Relaxed structures from a DFT study of Ge on As's site at the B core of the 30° Shockley partial in BAs (F-43m)

They can include metastable forms and reference structures, such as a clean host or a free molecule. Learned potentials proposed many of the starting structures, and made any amorphous part.

The defect in the dipole's cell (As287B288Ge, charge -1), relaxed in r2SCAN:
576
Lattice="18.0959 -16.6167 0.8433 17.1672 16.6167 -0.6945 0 0 13.5337" pbc="T T T"
As 10.554 7.949 -0.267
B 12.529 8.637 -0.168
B 24.258 8.637 -0.21
As 12.543 10.722 -0.151
B 14.579 3.106 -0.057
As 14.527 5.178 -0.114
As 20.398 5.177 -0.093
B 16.484 5.865 -0.092
B 22.337 5.875 -0.137
As 16.464 7.937 -0.104
As 22.318 7.936 -0.146
B 18.42 8.624 -0.099
As 18.424 10.695 -0.076
B 14.522 11.398 -0.085
B 20.377 11.382 -0.095
As 18.509 2.413 -0.02
B 20.444 3.109 -0.047
As 14.574 13.474 -0.017
As 20.402 13.453 -0.04
B 16.548 14.166 0.009
As 16.664 -0.352 0.087
B 12.799 0.333 0.077
B 18.593 0.341 0.066
B 22.65 -2.411 0.22
As 10.905 -0.386 0.152
B 10.939 -2.471 0.256
As 24.713 -5.85 0.375
B 9.051 -5.301 0.402
As 9.053 -3.281 0.397
As 26.679 -3.01 0.413
As 7.09 -5.937 0.499
B 26.686 -5.125 0.464
B 5.176 -2.475 0.609
As 5.226 -0.372 0.742
B 28.706 -2.378 0.767
B 3.343 0.351 0.828
As 34.773 -0.356 0.972
B 32.857 0.353 1.017
As 3.546 2.435 1.007
B 5.551 3.112 1.082
As 28.855 -0.296 1.151
As 5.595 5.192 1.156
B 29.114 3.186 1.295
As 29.138 5.234 1.324
B 7.581 5.857 1.319
B 25.251 5.913 1.444
B 9.568 8.663 1.389
As 9.648 2.366 1.498
As 27.18 2.522 1.486
As 11.565 5.17 1.495
As 23.321 5.195 1.542
As 13.516 7.946 1.54
As 25.239 7.96 1.452
As 21.435 2.42 1.646
B 11.609 3.092 1.564
B 23.359 3.13 1.584
As 17.47 5.174 1.61
B 13.53 5.867 1.558
B 19.417 5.864 1.599
As 19.396 7.931 1.588
B 15.483 8.63 1.583
B 21.343 8.62 1.558
As 15.493 10.705 1.608
As 21.341 10.682 1.577
B 17.457 11.392 1.626
As 8.094 -0.564 1.748
As 25.397 -0.296 1.75
B 21.533 0.348 1.727
As 15.575 2.412 1.661
B 17.52 3.104 1.659
As 17.499 13.467 1.688
B 19.457 14.161 1.679
B 17.749 -13.473 1.845
As 13.748 -0.361 1.803
As 19.601 -0.349 1.76
B 9.904 0.314 1.81
B 15.678 0.342 1.77
As 15.791 -14.173 1.854
As 17.797 -11.402 1.907
B 19.76 -10.712 1.924
As 19.779 -8.636 1.949
B 15.865 -7.944 1.946
As 15.851 -5.876 1.934
B 17.797 -5.184 1.922
As 11.914 -3.143 1.95
As 17.752 -3.113 1.874
B 13.838 -2.432 1.886
B 19.694 -2.421 1.87
B 13.913 -10.697 1.959
As 13.919 -8.636 1.977
B 21.744 -7.949 1.991
As 21.739 -5.869 1.973
B 11.945 -5.21 1.991
B 23.702 -5.172 2.034
As 23.669 -3.091 1.963
B 25.628 -2.362 2.025
As 25.695 -8.658 2.138
B 10.023 -7.98 2.079
As 10.016 -5.931 2.086
B 8.069 -2.569 2.08
As 27.676 -5.851 2.203
B 6.118 -5.255 2.215
B 27.168 0.569 2.172
As 6.129 -3.202 2.251
B 29.664 -5.192 2.375
As 29.703 -3.111 2.446
B 6.347 0.317 2.412
B 31.71 -2.442 2.526
As 2.383 -0.361 2.503
B 0.466 0.349 2.551
As 31.904 -0.355 2.695
B 30.026 0.348 2.774
As 6.555 2.386 2.768
As 30.08 2.452 2.928
B 28.168 5.923 3.037
B 8.577 3.03 3.093
B 26.208 3.286 3.139
As 8.578 5.14 3.057
As 26.207 5.29 3.133
As 10.553 7.954 3.117
B 10.555 5.855 3.15
B 22.343 5.875 3.246
As 22.32 7.936 3.237
B 12.528 8.639 3.217
B 24.266 8.627 3.173
As 12.541 10.725 3.239
As 12.62 2.401 3.305
As 24.325 2.457 3.278
B 14.574 3.103 3.328
B 20.451 3.107 3.336
As 14.525 5.176 3.27
As 20.403 5.176 3.29
B 16.482 5.865 3.292
As 16.464 7.937 3.279
B 18.421 8.625 3.283
As 18.428 10.697 3.306
B 14.519 11.4 3.303
B 20.382 11.385 3.287
As 20.417 13.457 3.34
B 18.614 0.342 3.445
B 24.363 0.366 3.39
As 18.515 2.413 3.362
As 14.563 13.476 3.373
B 16.539 14.167 3.397
As 18.701 -14.176 3.525
B 20.677 -13.477 3.55
As 16.681 -0.351 3.467
As 22.478 -0.338 3.458
B 12.742 0.332 3.481
B 14.848 -13.464 3.575
As 14.88 -11.396 3.629
As 20.733 -11.403 3.617
B 16.83 -10.706 3.61
As 16.842 -8.635 3.633
B 18.796 -7.946 3.637
As 18.785 -5.874 3.624
B 14.869 -5.189 3.626
B 20.739 -5.185 3.645
As 14.827 -3.121 3.58
As 20.695 -3.112 3.588
B 10.926 -2.458 3.644
B 16.761 -2.423 3.553
B 22.644 -2.409 3.61
As 10.81 -0.393 3.556
B 22.709 -10.722 3.679
As 11.004 -8.651 3.746
As 22.733 -8.638 3.7
B 12.944 -7.95 3.681
As 12.931 -5.889 3.671
B 24.708 -7.95 3.796
As 24.714 -5.852 3.761
B 9.027 -5.238 3.791
As 9.015 -3.171 3.79
As 26.701 -3.03 3.799
As 7.088 -5.933 3.883
B 26.692 -5.137 3.851
B 5.205 -2.478 3.989
B 27.228 0.564 3.998
B 28.737 -2.394 4.136
As 5.341 -0.391 4.1
B 3.413 0.342 4.183
As 34.749 -0.355 4.381
As 28.987 -0.32 4.416
B 32.827 0.351 4.432
As 3.559 2.429 4.382
B 5.557 3.106 4.455
As 5.599 5.189 4.535
B 29.133 3.193 4.647
As 27.213 2.513 4.718
As 29.145 5.238 4.697
B 7.583 5.855 4.7
B 9.567 8.664 4.775
As 9.622 2.356 4.888
B 11.596 3.082 4.948
As 11.559 5.164 4.879
As 23.318 5.196 4.933
B 13.527 5.863 4.941
B 25.25 5.915 4.857
As 13.515 7.943 4.923
As 25.239 7.962 4.854
B 21.341 8.619 4.941
As 25.523 -0.282 5.014
As 15.579 2.413 5.041
As 21.431 2.42 5.038
B 17.522 3.104 5.041
B 23.354 3.131 4.974
As 17.471 5.174 4.992
B 19.417 5.864 4.981
As 19.395 7.931 4.97
B 15.483 8.627 4.966
As 15.495 10.703 4.99
As 21.338 10.68 4.962
B 17.46 11.391 5.008
B 15.689 0.342 5.139
B 21.514 0.348 5.138
As 17.504 13.465 5.067
B 19.464 14.161 5.056
As 15.784 -14.173 5.246
B 17.745 -13.473 5.235
As 13.766 -0.36 5.167
As 19.59 -0.35 5.163
B 9.796 0.301 5.247
As 17.795 -11.401 5.292
B 13.917 -10.694 5.338
B 19.758 -10.71 5.309
As 19.78 -8.634 5.333
B 15.866 -7.943 5.33
As 15.851 -5.876 5.319
B 17.796 -5.184 5.307
As 11.918 -3.144 5.326
As 17.75 -3.114 5.258
As 23.683 -3.079 5.345
B 13.842 -2.432 5.264
B 19.693 -2.422 5.257
As 13.921 -8.634 5.36
B 21.745 -7.946 5.376
As 10.017 -5.933 5.45
As 21.743 -5.865 5.357
B 11.947 -5.211 5.369
B 23.709 -5.165 5.418
B 25.654 -2.349 5.388
As 25.696 -8.659 5.522
B 10.023 -7.981 5.452
B 8.043 -2.563 5.547
As 27.673 -5.849 5.597
B 6.113 -5.26 5.603
As 6.115 -3.211 5.651
B 29.658 -5.186 5.766
As 29.691 -3.1 5.849
B 31.691 -2.434 5.918
As 8.034 -0.559 5.911
As 2.414 -0.362 5.863
B 0.497 0.35 5.916
B 6.233 0.335 5.851
As 31.805 -0.342 6.111
B 29.854 0.382 6.201
As 6.529 2.398 6.162
As 30.03 2.464 6.319
As 8.573 5.141 6.443
B 28.174 5.911 6.418
B 8.567 3.035 6.48
B 26.268 3.117 6.512
As 26.241 5.199 6.509
B 10.554 5.852 6.532
As 10.554 7.947 6.499
B 22.337 5.875 6.63
As 22.318 7.936 6.621
B 12.529 8.637 6.598
B 24.258 8.637 6.556
As 12.543 10.722 6.622
B 24.514 0.385 6.743
As 12.629 2.404 6.684
As 18.509 2.413 6.747
As 24.347 2.441 6.652
B 14.579 3.106 6.709
B 20.444 3.109 6.721
As 14.527 5.178 6.653
As 20.398 5.177 6.674
B 16.483 5.866 6.675
As 16.464 7.938 6.663
B 18.42 8.624 6.667
As 18.424 10.695 6.691
B 14.522 11.398 6.681
B 20.377 11.382 6.672
As 14.574 13.474 6.749
As 20.402 13.453 6.727
As 22.56 -0.339 6.82
B 12.799 0.333 6.843
B 18.594 0.341 6.834
B 16.548 14.166 6.773
As 18.712 -14.176 6.904
B 20.685 -13.479 6.928
B 16.757 -2.423 6.937
As 10.905 -0.386 6.918
As 16.664 -0.352 6.854
B 14.824 -13.471 6.963
As 14.871 -11.399 7.014
As 20.736 -11.405 6.997
B 16.825 -10.708 6.994
As 16.841 -8.636 7.017
B 18.796 -7.946 7.021
As 18.787 -5.873 7.007
B 14.865 -5.189 7.01
B 20.743 -5.182 7.029
As 14.822 -3.12 6.964
As 20.701 -3.107 6.968
B 10.939 -2.47 7.023
B 22.653 -2.411 6.994
B 22.712 -10.725 7.06
As 10.998 -8.651 7.129
As 22.735 -8.639 7.083
B 12.941 -7.952 7.064
As 12.926 -5.889 7.056
As 24.713 -5.85 7.149
B 24.708 -7.949 7.18
B 9.051 -5.301 7.169
B 26.686 -5.127 7.243
As 9.053 -3.281 7.164
As 26.679 -3.011 7.197
As 7.09 -5.937 7.266
B 5.176 -2.474 7.375
B 28.706 -2.377 7.545
As 5.226 -0.372 7.509
B 3.343 0.351 7.595
As 34.773 -0.356 7.738
B 32.857 0.353 7.786
As 3.546 2.435 7.774
B 5.551 3.112 7.849
As 28.852 -0.297 7.926
As 5.595 5.191 7.923
B 29.113 3.187 8.063
As 29.138 5.234 8.091
B 7.58 5.858 8.085
B 9.571 8.661 8.15
B 25.252 5.913 8.211
As 25.239 7.959 8.218
As 9.648 2.366 8.265
As 27.18 2.52 8.255
B 11.608 3.092 8.33
As 11.564 5.171 8.261
As 23.321 5.193 8.308
B 13.53 5.867 8.324
As 13.516 7.946 8.307
B 15.482 8.63 8.35
B 21.343 8.62 8.325
As 21.341 10.682 8.344
As 15.575 2.412 8.428
As 21.436 2.42 8.412
B 17.52 3.104 8.426
B 23.361 3.127 8.35
As 17.47 5.174 8.377
B 19.417 5.864 8.366
As 19.396 7.932 8.355
As 15.493 10.706 8.375
B 17.457 11.393 8.393
B 19.456 14.161 8.445
As 8.094 -0.563 8.515
As 19.602 -0.349 8.528
As 25.395 -0.303 8.515
B 15.678 0.342 8.537
B 21.534 0.348 8.496
As 17.498 13.467 8.455
As 15.791 -14.173 8.622
B 17.749 -13.473 8.612
As 17.754 -3.113 8.64
B 19.698 -2.421 8.637
As 13.748 -0.361 8.57
B 9.904 0.314 8.576
As 17.797 -11.401 8.674
B 13.913 -10.697 8.726
B 19.76 -10.712 8.691
As 13.919 -8.636 8.744
As 19.78 -8.636 8.716
B 15.865 -7.944 8.713
As 15.851 -5.876 8.701
As 21.742 -5.868 8.741
B 17.797 -5.184 8.689
As 11.914 -3.143 8.717
As 23.679 -3.085 8.727
B 13.838 -2.432 8.653
B 10.023 -7.98 8.846
B 21.743 -7.948 8.759
B 11.945 -5.21 8.758
B 23.704 -5.169 8.806
B 8.069 -2.569 8.847
B 25.629 -2.355 8.804
As 25.696 -8.658 8.907
As 10.016 -5.931 8.853
B 27.162 0.57 8.943
As 27.673 -5.858 8.983
B 6.118 -5.254 8.982
As 6.129 -3.202 9.018
B 29.66 -5.189 9.143
As 29.703 -3.107 9.229
B 6.347 0.317 9.178
B 31.71 -2.444 9.288
As 2.383 -0.361 9.27
B 0.465 0.349 9.318
As 31.902 -0.356 9.462
B 30.027 0.353 9.546
As 6.555 2.386 9.534
As 30.08 2.453 9.695
As 8.578 5.141 9.823
B 28.168 5.923 9.804
B 8.577 3.031 9.86
B 26.207 3.287 9.907
As 26.207 5.289 9.9
B 10.555 5.856 9.917
As 10.552 7.954 9.884
B 24.266 8.627 9.94
As 24.326 2.454 10.046
As 14.524 5.176 10.037
B 22.343 5.874 10.012
As 16.464 7.937 10.045
As 22.321 7.935 10.003
B 12.528 8.64 9.984
As 12.54 10.726 10.006
As 12.62 2.402 10.072
As 18.516 2.413 10.129
B 14.574 3.103 10.095
B 20.451 3.107 10.102
As 20.403 5.176 10.057
B 16.482 5.865 10.059
B 18.42 8.625 10.05
As 18.427 10.697 10.073
B 14.518 11.4 10.07
B 20.382 11.385 10.054
As 14.562 13.477 10.14
As 20.416 13.458 10.107
As 16.682 -0.351 10.233
As 22.48 -0.339 10.225
B 12.741 0.333 10.248
B 18.615 0.342 10.212
B 24.366 0.365 10.159
B 16.538 14.166 10.164
As 18.701 -14.177 10.292
B 14.847 -13.463 10.342
B 20.676 -13.478 10.317
As 14.828 -3.121 10.346
B 16.763 -2.423 10.319
As 10.809 -0.393 10.323
As 14.88 -11.395 10.396
As 20.732 -11.405 10.383
B 16.83 -10.705 10.376
B 22.707 -10.724 10.445
As 16.843 -8.635 10.4
B 12.944 -7.95 10.448
B 18.796 -7.945 10.404
As 12.931 -5.889 10.438
As 18.786 -5.873 10.391
B 14.869 -5.189 10.393
B 20.74 -5.184 10.412
As 20.7 -3.112 10.355
B 10.926 -2.458 10.411
B 22.648 -2.41 10.377
As 11.004 -8.65 10.512
As 22.732 -8.642 10.466
As 24.724 -5.857 10.528
B 24.7 -7.951 10.562
B 9.027 -5.238 10.558
B 26.69 -5.138 10.616
As 9.015 -3.171 10.557
Ge 26.703 -3.031 10.564
As 7.088 -5.933 10.65
B 5.205 -2.478 10.756
B 27.229 0.562 10.769
B 28.725 -2.394 10.907
As 5.341 -0.391 10.867
B 3.414 0.342 10.949
As 34.748 -0.356 11.148
As 3.559 2.429 11.149
As 28.989 -0.323 11.183
B 32.827 0.35 11.198
B 5.557 3.106 11.221
As 5.599 5.188 11.301
B 29.132 3.195 11.414
As 27.212 2.511 11.485
As 29.144 5.238 11.464
B 7.583 5.856 11.467
B 9.569 8.664 11.547
As 11.558 5.166 11.647
B 25.25 5.916 11.623
As 25.239 7.962 11.621
As 9.622 2.356 11.655
B 11.595 3.083 11.716
B 23.355 3.13 11.741
As 23.319 5.195 11.7
B 13.527 5.863 11.708
B 19.418 5.864 11.748
As 13.515 7.943 11.689
As 19.395 7.931 11.737
B 15.483 8.628 11.733
B 21.341 8.618 11.708
As 21.338 10.679 11.729
As 25.522 -0.292 11.783
As 15.579 2.413 11.808
As 21.431 2.42 11.805
B 17.522 3.104 11.807
As 17.471 5.174 11.759
As 15.495 10.703 11.757
B 17.46 11.391 11.775
As 17.503 13.465 11.834
B 19.463 14.16 11.823
As 13.765 -0.36 11.934
As 19.591 -0.35 11.93
B 15.689 0.341 11.906
B 21.514 0.348 11.903
As 15.784 -14.174 12.013
B 17.744 -13.473 12.001
As 17.752 -3.114 12.025
B 13.842 -2.432 12.03
B 19.695 -2.422 12.023
B 9.796 0.301 12.013
As 17.795 -11.401 12.059
B 13.917 -10.694 12.105
B 19.758 -10.71 12.076
As 13.921 -8.634 12.127
As 19.78 -8.634 12.1
B 15.866 -7.943 12.097
B 21.744 -7.945 12.142
As 15.851 -5.876 12.086
As 21.746 -5.864 12.122
B 11.947 -5.211 12.136
B 17.796 -5.184 12.074
As 11.918 -3.144 12.093
As 23.69 -3.074 12.115
B 10.023 -7.981 12.218
As 10.017 -5.933 12.217
B 23.711 -5.162 12.179
B 25.642 -2.346 12.156
As 25.696 -8.659 12.287
As 27.669 -5.854 12.349
B 8.043 -2.562 12.314
B 6.113 -5.26 12.369
As 6.115 -3.211 12.418
B 29.654 -5.184 12.532
As 29.694 -3.096 12.602
As 2.414 -0.362 12.63
B 6.233 0.335 12.619
B 31.69 -2.438 12.69
As 8.034 -0.558 12.678
B 0.497 0.349 12.682
As 31.805 -0.343 12.877
As 6.529 2.398 12.929
B 29.857 0.387 12.959
As 30.032 2.466 13.085
B 8.567 3.035 13.247
As 8.573 5.141 13.209
B 28.173 5.911 13.185
B 26.268 3.118 13.277
As 26.241 5.2 13.276
B 10.554 5.852 13.303
As 24.346 2.443 13.422
B 24.514 0.386 13.501
As 12.629 2.403 13.451
As 22.56 -0.338 13.585
As 18.712 -14.176 13.671
B 14.825 -13.469 13.729
B 20.685 -13.479 13.694
As 14.822 -3.12 13.731
As 20.699 -3.107 13.738
B 16.757 -2.423 13.704
As 14.872 -11.398 13.781
As 20.736 -11.405 13.764
B 16.825 -10.708 13.761
B 22.712 -10.725 13.827
As 16.841 -8.636 13.784
As 22.735 -8.639 13.848
B 12.941 -7.952 13.831
B 18.796 -7.945 13.787
As 12.926 -5.889 13.822
As 18.787 -5.872 13.774
B 14.865 -5.189 13.777
B 20.743 -5.182 13.793
As 10.998 -8.651 13.896
B 24.708 -7.949 13.945
